ordered MnP<sub>0.5</sub>As<sub>0.5</sub> (space group Pmn2<sub>1</sub>, No. 31)
functional: r²SCAN
near-Fermi-level density of states (DOS, window half-width ≈ 0.4 eV): 0.500 states/eV per atom
degree of spin polarisation around E<sub>F</sub>: -21.48 %
largest atomic spin magnetic moment: 2.099 μB

Mg4NiRhCo2Sb4 (space group I222)
functional: MACE-MPA-0 (machine-learned potential)
compression modulus: 69 GPa

Sb2AsSe2 (space group C2/m)
functional: r2SCAN+D3(BJ)
E<sub>form</sub>: -0.20 eV/atom

Sc<sub>4</sub>SiTe<sub>3</sub> (space group I4/mmm, No. 139)
functional: GAM
remark: doubtful: it includes the strain energy of another functional's geometry
E<sub>form</sub>: -0.48 eV/atom

Co<sub>2</sub>Ge<sub>3</sub>O<sub>8</sub> (space group C2/m, No. 12)
functional: PBEsol
magnetic moment per atom: 0.46 μ_B/atom

La<sub>5</sub>Sb<sub>3</sub>Br (space group P6<sub>3</sub>/mcm, No. 193), neutral Sb<sub>Br</sub>, 36-site supercell, all Δμ = 0 relative to the elemental phases
functional: r²SCAN
E<sub>f</sub>: 1.64 eV

NiCu intermetallic, (001) film, approximately 12 Å thick
functional: PBEsol+DMFT
largest screened d-shell local moment in the paramagnetic phase: 0.713 μB
maximum equal-time d-shell moment: 1.022 μB
quasiparticle mass enhancement factor m*/m<sub>b</sub>: 4.106

L12 Ni3Sn (space group Pm-3m)
functional: PBEsol+DMFT
largest screened d-shell local moment in the paramagnetic phase: 0.093 μB
maximum equal-time d-shell moment: 0.985 μB

AlGeTe3, neutral Ge vacancy in a sheet, 40-atom cell
functional: mBEEF
remark: doubtful
workfunction: 5.75 eV

A15 Ti3Ir (space group Pm-3n), Hf substituting for Ti, 1 in 24
functional: PBEsol
substitution energy E<sub>sub</sub>: 0.30 eV

Ba4CaTe5 (space group R-3m), (11-20) surface, 9.6 Å film
functional: r2SCAN+SOC
remark: doubtful: it includes the strain energy of another functional's geometry
surface energy σ: 0.54 J/m²

Ti3Sn, (110) film, about 10 Å thick
functional: r²SCAN
workfunction: 4.61 eV

Ti<sub>4</sub>RuAg intermetallic (space group P4/mmm, No. 123), (110)-oriented surface, 8.5 Å slab
functional: r2SCAN+D3(BJ)-ATM
near-Fermi-level density of states (DOS, window half-width ≈ 0.2 eV): 0.971 states/eV per atom

SrScSb (space group P4/nmm)
functional: PBEsol
near-Fermi-level density of states (DOS, window half-width ≈ 0.4 eV): 1.189 states/eV per atom

SrCuIn<sub>3</sub> intermetallic (space group I4mm, No. 107), (100)-oriented surface, 9.0 Å slab
functional: PBEsol
remark: doubtful
near-Fermi-level density of states (DOS, window half-width ≈ 0.2 eV): 0.527 states/eV per atom

Ca<sub>2</sub>Pt<sub>4</sub>AgGa<sub>3</sub> intermetallic (space group P-4m2, No. 115), neutral Ca<sub>i</sub>, 40-site supercell
functional: r²SCAN
near-Fermi-level density of states (DOS, window half-width ≈ 0.4 eV): 0.320 states/eV per atom